Calculated properties

Formula & Case & Theory & Remark & Result \\
\hline
amorphous phase of In-Ga-Zn-O with 2:3:1 cation stoichiometry & O atom (bonded to 1 In and 2 Ga; 2.60 Å from the defect) at an O vacancy (charge +2; the missing O was bonded to 3 In and 1 Ga; nearest metals In at 2.4 Å, In at 2.4 Å, In at 2.5 Å, Ga at 2.6 Å and Ga at 2.6 Å) & LAK on r2SCAN geometries & such values missed their lab check; a learned potential made the glass; includes a lasting rearrangement of the glass & quadrupole coupling C_Q of ¹⁷O 5.30 MHz \\
am-Ga$_2$O$_3$ & O atom (bonded to 3 Ga; 3.77 Å from the defect) at an O vacancy holding one H (charge -1; as H on metal; the missing O was bonded to 3 Ga; nearest metals Ga at 1.9 Å, Ga at 2.0 Å, Ga at 2.2 Å, Ga at 3.0 Å and Ga at 3.2 Å) & LAK on r2SCAN geometries & such values missed their lab check; a learned potential made the glass; metals trap two of the electrons & quadrupole coupling C_Q of ¹⁷O 3.68 MHz \\
amorphous indium gallium oxide with an atomic In:Ga ratio of 1:5 & O atom (bonded to 1 In and 2 Ga; 2.80 Å from the defect) at an O vacancy holding one H (charge +1; as H on metal; the missing O was bonded to 3 Ga; nearest metals Ga at 1.9 Å, Ga at 2.1 Å, Ga at 2.4 Å, Ga at 3.4 Å and Ga at 3.6 Å) & HSE06 on r2SCAN geometries & such values missed their lab check; a learned potential made the glass; includes a lasting rearrangement of the glass & quadrupole coupling C_Q of ¹⁷O 4.80 MHz \\
amorphous phase of In-Ga-Zn-O with 3:2:1 cation stoichiometry & O atom (bonded to 1 In, 1 Ga and 1 Zn; 2.97 Å from the defect) at an O vacancy (charge 0; the missing O was bonded to 2 In, 1 Ga and 1 Zn; nearest metals Zn at 1.5 Å, Ga at 1.7 Å, In at 2.2 Å, In at 2.7 Å and In at 3.2 Å) & r2SCAN & such values missed their lab check; a learned potential made the glass & quadrupole coupling C_Q of ¹⁷O 3.61 MHz; field-gradient asymmetry η 0.37 \\
amorphous indium gallium oxide with an atomic In:Ga ratio of 1:1 & O atom (bonded to 2 In and 1 Ga at 1.89 to 2.19 Å), melt-quench model no. 7, without defects & HSE06 on r2SCAN geometries & such values missed their lab check; a learned potential made the glass & quadrupole coupling C_Q of ¹⁷O 4.66 MHz \\
amorphous indium gallium oxide with an atomic In:Ga ratio of 3:1 & O atom (bonded to 2 In and 2 Ga at 1.82 to 2.38 Å), melt-quench model no. 8, without defects & r2SCAN & such values missed their lab check; a learned potential made the glass & quadrupole coupling C_Q of ¹⁷O 3.64 MHz; field-gradient asymmetry η 0.11 \\
amorphous phase of In-Ga-Zn-O with 3:1:2 cation stoichiometry & O atom (bonded to 3 In, 1 Ga and 1 Zn; to 2 In, 1 Ga and 1 Zn without the defect; 2.77 Å from the defect) at an O vacancy with one H 4.4 Å away (charge -1; as H on metal; the missing O was bonded to 3 In; the metals nearest to the vacant site are In at 1.5 Å, In at 2.2 Å, Ga at 2.5 Å, In at 2.7 Å and In at 3.5 Å) & LAK on r2SCAN geometries & such values missed their lab check; a learned potential made the glass; it may ionize in a larger cell; metals trap two of the electrons, and in HSE06 such forms are almost never as stable as charge +1; includes a lasting rearrangement of the glass & quadrupole coupling C_Q of ¹⁷O -3.07 MHz \\
amorphous indium zinc oxide with an atomic In:Zn ratio of 2:1 & O atom (bonded to 2 In and 2 Zn; 2.61 Å from the defect) at an O vacancy (charge +2; the missing O was bonded to 4 In; nearest metals In at 2.1 Å, In at 2.3 Å, In at 2.5 Å, In at 2.6 Å and In at 3.3 Å) & HSE06 on r2SCAN geometries & such values missed their lab check; a learned potential made the glass & quadrupole coupling C_Q of ¹⁷O 3.95 MHz \\
amorphous indium gallium oxide with an atomic In:Ga ratio of 1:2 & O atom (bonded to 3 Ga; 3.17 Å from the defect) at an O vacancy (charge 0; the missing O was bonded to 3 Ga; nearest metals Ga at 1.5 Å, Ga at 1.6 Å, Ga at 2.6 Å, In at 3.1 Å and Ga at 3.4 Å) & LAK on r2SCAN geometries & such values missed their lab check; a learned potential made the glass & quadrupole coupling C_Q of ¹⁷O 3.48 MHz \\
amorphous indium gallium oxide with an atomic In:Ga ratio of 2:1 & O atom (bonded to 2 In and 2 Ga at 1.88 to 2.45 Å), melt-quench model no. 7, without defects & HSE06 on r2SCAN geometries & such values missed their lab check; a learned potential made the glass & quadrupole coupling C_Q of ¹⁷O -2.12 MHz \\
amorphous phase of InGaZnO$_4$ (3 K/ps quench) & O atom (bonded to 1 In and 2 Ga; 3.24 Å from the defect) at an O vacancy holding one H (charge -1; as H on metal; the missing O was bonded to 2 In and 1 Zn; nearest metals In at 1.8 Å, In at 1.9 Å, Zn at 2.2 Å, Ga at 3.3 Å and Zn at 3.5 Å) & r2SCAN & such values missed their lab check; a learned potential made the glass; it may ionize in a larger cell; metals trap two of the electrons, and in HSE06 such forms are almost never as stable as charge +1 & quadrupole coupling C_Q of ¹⁷O 5.18 MHz; field-gradient asymmetry η 0.63 \\
amorphous gallium zinc oxide with an atomic Ga:Zn ratio of 1:2 & O atom (bonded to 4 Zn; 3.64 Å from the defect) at interstitial H (charge -1; as a hydroxyl; nearest metals Zn at 2.4 Å, Zn at 2.6 Å, Zn at 2.6 Å, Zn at 2.6 Å and Zn at 2.7 Å) & r2SCAN & such values missed their lab check; a learned potential made the glass; metals trap two of the electrons, and in HSE06 such forms are almost never as stable as charge +1; includes a lasting rearrangement of the glass & quadrupole coupling C_Q of ¹⁷O 1.84 MHz; field-gradient asymmetry η 0.64 \\
amorphous phase of In-Ga-Zn-O with 1:3:6 cation stoichiometry & O atom (bonded to 2 Ga and 2 Zn at 1.87 to 2.05 Å), melt-quench model no. 7, without defects & HSE06 on r2SCAN geometries & such values missed their lab check; a learned potential made the glass; the sign means little, as η is near 1 & quadrupole coupling C_Q of ¹⁷O -3.53 MHz \\
amorphous gallium zinc oxide with an atomic Ga:Zn ratio of 1:1 & O atom (bonded to 1 Ga and 3 Zn; 3.43 Å from the defect) at interstitial H (charge -1; as H on metal; nearest metals Zn at 1.7 Å, Zn at 1.7 Å, Ga at 2.6 Å, Ga at 3.0 Å and Zn at 3.4 Å) & HSE06 on r2SCAN geometries & such values missed their lab check; a learned potential made the glass; the structure isn't a minimum in HSE06; usually not the lowest form at this charge & quadrupole coupling C_Q of ¹⁷O 3.33 MHz \\
amorphous phase of In-Ga-Zn-O with 1:2:1 cation stoichiometry & O atom (bonded to 2 In, 1 Ga and 1 Zn; 2.89 Å from the defect) at an O vacancy (charge +2; the missing O was bonded to 1 In, 2 Ga and 1 Zn; nearest metals In at 2.2 Å, Ga at 2.3 Å, Ga at 2.3 Å, Zn at 2.4 Å and Ga at 3.2 Å) & HSE06 on r2SCAN geometries & such values missed their lab check; a learned potential made the glass; includes a lasting rearrangement of the glass & quadrupole coupling C_Q of ¹⁷O 3.67 MHz \\
amorphous gallium zinc oxide with an atomic Ga:Zn ratio of 2:1 & O atom (bonded to 2 Ga and 1 Zn at 1.83 to 1.95 Å) (the lower in coupling of 2 such), melt-quench model no. 5, without defects & HSE06 on r2SCAN geometries & such values missed their lab check; a learned potential made the glass & quadrupole coupling C_Q of ¹⁷O -4.54 MHz \\
amorphous phase of In-Ga-Zn-O with 3:1:1 cation stoichiometry & O atom (bonded to 3 In and 1 Zn; 2.66 Å from the defect) at an O vacancy with one H 4.0 Å away (charge -1; as H on metal; the missing O was bonded to 2 In and 2 Zn; the metals nearest to the vacant site are Ga at 1.6 Å, In at 1.6 Å, Zn at 2.1 Å, Ga at 3.2 Å and Zn at 3.4 Å) & HSE06 on r2SCAN geometries & such values missed their lab check; a learned potential made the glass; it may ionize in a larger cell; metals trap two of the electrons, and in HSE06 such forms are almost never as stable as charge +1 & quadrupole coupling C_Q of ¹⁷O 3.34 MHz \\
amorphous In-Ga-Zn oxide (In:Ga:Zn = 2:1:3) & O atom (bonded to 1 In, 1 Ga and 1 Zn; 2.80 Å from the defect) at an O vacancy (charge +2; the missing O was bonded to 2 In and 2 Zn; nearest metals In at 2.3 Å, In at 2.6 Å, Zn at 2.7 Å, Zn at 3.0 Å and Zn at 3.1 Å) & HSE06 on r2SCAN geometries & such values missed their lab check; a learned potential made the glass & quadrupole coupling C_Q of ¹⁷O 5.64 MHz \\
amorphous gallium zinc oxide with an atomic Ga:Zn ratio of 5:1 & O atom (bonded to 1 Ga and 2 Zn; 3.49 Å from the defect) at an O vacancy holding one H (charge +1; as H on metal; the missing O was bonded to 3 Ga; nearest metals Ga at 1.9 Å, Ga at 2.0 Å, Ga at 2.3 Å, Ga at 3.4 Å and Ga at 3.4 Å) & HSE06 on r2SCAN geometries & such values missed their lab check; a learned potential made the glass & quadrupole coupling C_Q of ¹⁷O 5.44 MHz \\
amorphous In-Zn oxide (In:Zn = 1:2) & O atom (bonded to 2 In and 2 Zn; 3.59 Å from the defect) at interstitial H (charge -1; as H on metal; nearest metals Zn at 1.7 Å, Zn at 1.7 Å, Zn at 2.6 Å, Zn at 2.7 Å and Zn at 2.9 Å) & HSE06 on r2SCAN geometries & such values missed their lab check; a learned potential made the glass; usually not the lowest form at this charge; includes a lasting rearrangement of the glass; the sign means little, as η is near 1 & quadrupole coupling C_Q of ¹⁷O 1.95 MHz \\
amorphous In2O3 & O atom (bonded to 4 In at 2.06 to 2.39 Å), defect-free, quenched sample 6 & HSE06 on r2SCAN geometries & such values missed their lab check; a learned potential made the glass & quadrupole coupling C_Q of ¹⁷O -1.81 MHz \\
amorphous In-Ga-Zn oxide (In:Ga:Zn = 1:1:4) & O atom (bonded to 4 Zn; 3.10 Å from the defect) at an O vacancy holding one H (charge +1; as H on metal; the missing O was bonded to 1 In and 2 Zn; nearest metals Zn at 1.7 Å, Zn at 1.7 Å, Zn at 2.8 Å, In at 3.0 Å and In at 3.3 Å) & HSE06 on r2SCAN geometries & such values missed their lab check; a learned potential made the glass; includes a lasting rearrangement of the glass & quadrupole coupling C_Q of ¹⁷O -0.97 MHz \\
amorphous In-Ga-Zn oxide (In:Ga:Zn = 5:1:3) & O atom (bonded to 2 In and 2 Zn at 1.97 to 2.20 Å), defect-free, quenched sample 6 & HSE06 on r2SCAN geometries & such values missed their lab check; a learned potential made the glass & quadrupole coupling C_Q of ¹⁷O 2.35 MHz \\
amorphous indium zinc oxide with an atomic In:Zn ratio of 1:5 & O atom (bonded to 4 Zn; 3.12 Å from the defect) at an O vacancy holding one H (charge +1; as H on metal; the missing O was bonded to 2 In and 2 Zn; nearest metals Zn at 2.0 Å, In at 2.2 Å, Zn at 2.3 Å, In at 2.4 Å and In at 2.8 Å) & LAK on r2SCAN geometries & such values missed their lab check; a learned potential made the glass; the sign means little, as η is near 1 & quadrupole coupling C_Q of ¹⁷O -2.90 MHz \\